When Ru3Mg2La5 (I213) is calculated with r²SCAN, the magnesium electric field gradient (Vzz) is 2.05 ×10²¹ V/m², the Mg quadrupolar asymmetry parameter ηQ is 0.00, the Mg NQCC (absolute value) is 9.87 MHz, the highest pure quadrupole resonance frequency of magnesium is 2.96 MHz, the ruthenium electric field gradient (Vzz) is -14.1 ×10²¹ V/m² and the Ru quadrupolar asymmetry parameter ηQ is 0.51.
When ZnRh9Ta2 (P4/mmm) is calculated with r²SCAN, the absorption cross section per particle volume (C_abs/V) for a small sphere immersed in water, 400 to 700 nm is 8.8 μm²/μm³ and the absorption cross section per particle volume (C_abs/V) for a small sphere immersed in water, 700 to 1350 nm is 3.2 μm²/μm³.